Simulation summary

Task: estimate the HSE result for an O atom (bonded to 2 Si at 1.62 Å with an angle of 165°; 5.5 Å from the defect's centre; 4.3 Å into the amorphous SiO2 from the interface) at an O vacancy (charge 0; 1.3 Å into the amorphous SiO2 from the interface) in a stack of a-SiO₂/(2̄01) β-Ga₂O₃ heterostructure (remark: one small model of the interface).
Answer: intrinsic-atomic-orbital (IAO) charge of O (ground state) -0.92 e

Task: estimate the HSE result for an O atom (bonded to 3 Hf at 2.06 to 2.12 Å; 2.8 Å from the defect's centre; 2.4 Å into the amorphous HfO2 from the SiO2/HfO2 interface nearest the channel's upper face) at an O vacancy (charge +2; 2.9 Å into the amorphous HfO2 from the SiO2/HfO2 interface nearest the channel's upper face) in a stack of HfO₂/SiO₂ on a (110)-oriented silicon substrate (remark: one small model of the interface; atoms move off their sites; the defect has rebonded away from its first site).
Answer: intrinsic-atomic-orbital (IAO) charge of O (ground state) -0.77 e

Task: estimate the HSE result for an O atom (bonded to 4 Zr at 2.15 to 2.33 Å; 2.3 Å from the defect's centre; 5.9 Å into the amorphous ZrO2 from the interface) at an O vacancy (charge 0; 5.7 Å into the amorphous ZrO2 from the interface) in a stack of amorphous ZrO2 on amorphous Al2O3 (remark: one small model of the interface; includes a wider rearrangement of the stack).
Answer: intrinsic-atomic-orbital (IAO) charge of O (ground state) -0.79 e